First-principles data

* Cu in Fm-3m, solute W on the (111) surface, unreconstructed, with the A step (close-packed, with a square microfacet), on the vicinal (557) surface with terraces 12.4 Å wide, one W per 7.6 Å of step, with W in place of a step-edge Cu atom: GGA-PBEsol local magnetic moment on W 0.8 μB
* Mo in Im-3m, No. 229, foreign W atom on the (110) crystal face, unreconstructed, with the step along [1-11], on the vicinal (5 4 -1) surface with terraces 11.5 Å wide, one W per 8.1 Å of step, with W in place of a step-edge Mo atom: RPBE on rescaled PBEsol geometries local magnetic moment on W 0.0 μB
* Ti5Si3 in P63/mcm, No. 193, substitutional tungsten impurity at the titanium site, the lowest of the inequivalent sites: r²SCAN local magnetic moment on W 0.0 μB, defect relaxation volume -1.6 Å3, shortest W-Ti interatomic distance 2.55 Å, shortest W-Si interatomic distance 2.61 Å
* Hf in P63/mmc, No. 194, tungsten diffusing by the vacancy mechanism, on Hf's site, paired with a vacancy of Hf: r²SCAN μ(W) at the transition state 0.0 μB, defect relaxation volume in the saddle-point configuration -16.1 Å3, closest W-Hf contact in the saddle-point configuration 2.61 Å